Calculated properties

compound, case, functional, remark, result
Si(100)-(2×1) with the dangling bond of every dimer atom saturated by one F, "C atom (in CH2O2; bonded to H and 2 O, and to Si of the surface) of reacted HCOOH (inserted into a surface Si-Si bond), θ = 0.85 nm⁻²", r2SCAN ΔSCF on r2SCAN+rVV10 geometries, not checked against measurements; other products may be lower, shift in carbon 1s binding energy from that of carbon bonded to H and 2 O in HCOOH vapour -2.28 eV; ΔEIS(C 1s) relative to C bonded to H and 2 O in gaseous HCOOH 0.90 eV; final-state relaxation contribution to the C 1s core-level binding-energy shift vs. gaseous HCOOH (C bonded to H and 2 O) -3.18 eV
clean monoclinic HfO2(-111) surface, "C atom (bonded to 3 H and C; one of 2 alike) of intact adsorbed acetone, θ = 0.76 nm⁻²", HSE06 ΔSCF on r2SCAN+rVV10 geometries, not checked against measurements; a bond of the surface opens, C 1s CLS referenced to C bonded to 3 H and C in the free acetone molecule -1.64 eV
bare AlN(10-10), "C atom (in C2H6N; bonded to 3 H and N; C-N 1.46 Å) of reacted Sn(NMe2)4 (split into C4H12N2Sn (on Al and N), C2H6N (on Al and N) and C2H6N (on Al)), coverage 0.59 per nm²", PBEsol ΔSCF on r2SCAN+rVV10 geometries, not checked against measurements; other products may be lower, C 1s CLS w.r.t. C coordinated to 3 H and 1 N in a free Sn(NMe2)4 molecule -0.87 eV
hydroxylated (0001) surface of hexagonal La2O3 with 10.0 OH groups per nm², "C atom (in C8H20N2OTa; bonded to 3 H and C; one of 5 alike) of the adsorbed product of the step O-Ta(NtBu)(NEt2)2* + H2O → O-Ta(NtBu)(NEt2)(OH)* + HNEt2 (earlier: Ta(NtBu)(NEt2)3 binds at O-H and loses NEt2 as HNEt2), θ = 0.83 nm⁻²", r2SCAN ΔSCF on r2SCAN+rVV10 geometries, "not checked against measurements; one of several forms of this termination; the surface is metastable, as it has a lower form; the product may have lower forms; a little less sure, as it converged slowly", "core-level C 1s binding-energy shift (relative to C bonded to 3 H and C in gaseous Ta(NtBu)(NEt2)3, C-C 1.53 Å) -1.34 eV; final-state (screening) part of the C 1s shift (relative to C bonded to 3 H and C in gaseous Ta(NtBu)(NEt2)3, C-C 1.53 Å) -0.91 eV"